According to r2SCAN, SrAg2As2 in I4/mmm has a CIE 1976 lightness of 70, an a* (CIELAB colour) of 1, a CIE b* of -2 and a CIELAB chroma C* of 2. According to r2SCAN, CuNiTe3 in Cmc21 (remark: metallic, and in good metals electrons carry most of the heat) has a ratio of bulk to shear moduli (K/G) of 2.58, a longitudinal speed of sound of 3.58 km/s, a vt of 1.81 km/s, a vm of 2.03 km/s, a TD of 215 K and an amorphous limit of the lattice thermal conductivity of 0.51 W/(m·K). According to r2SCAN+rVV10, Sr6BiSb2As in P21/c has a principal EFG component Vzz at the Bi site of 24.0 ×10²¹ V/m², a (Vxx − Vyy)/Vzz at the Bi site of 0.59, a modulus of the bismuth nuclear quadrupole coupling e²Qq/h of 244 MHz, a maximum bismuth nuclear quadrupole resonance (NQR) frequency of 39.5 MHz, a principal EFG component Vzz at the Sb site of -6.57 ×10²¹ V/m² and a (Vxx − Vyy)/Vzz at the Sb site of 0.57. According to r2SCAN+rVV10, CuInCrTe3 in P21/m has a Cu 3d PDOS at EF (states/eV/Cu atom) of 0.21, an In 5s PDOS at EF (states/eV/In atom) of 0.18, an In 5p PDOS at EF (states/eV/In atom) of 0.060, a Cr 3d PDOS at EF (states/eV/Cr atom) of 0.24, a Te 5s PDOS at EF (states/eV/Te atom) of 0.008 and a Te 5p PDOS at EF (states/eV/Te atom) of 0.40. At the r2SCAN level, YbP5 in P21/m shows a density of states at the Fermi level of 0.72 per eV per atom. According to r2SCAN shifted to the HSE06 gap, Rb2Sc4O7 in P-31m has a RI (long-wavelength limit) of 1.86, a clamped-ion dielectric permittivity ε(∞) of 3.48, a RI at 589 nm of 1.89, an optical anisotropy Δn in the long-wavelength limit of 0.014, a double refraction for 589 nm light of 0.014 and an Abbe number Vd of 42. According to r2SCAN+rVV10, ZrF4·3H2O in P-1 has a pressure coefficient of the band gap dE_g/dP of -30.7 meV/GPa, a calculated volume deformation potential of the band gap aV of 0.98 eV, a calculated dE_g^dir/d ln V of 0.97 eV and a bulk modulus under hydrostatic loading of 31.9 GPa. At the r2SCAN+rVV10 level, NaRe2O2Cl6 in Immm shows a CIE 1976 lightness of 67, an a* (CIELAB colour) of 10, a CIE b* of 9 and a CIELAB chroma C* of 14.